DFT-PBEsol run on Bi2CrIrO6 (P4mm) finished: calculated band gap = 0.0 eV
PET-OMAD-S (machine-learned potential) run on Li3Cd (Fm-3m, No. 225), -0.75% axial strain in the [111] direction finished: volume = 18 Å³ per atom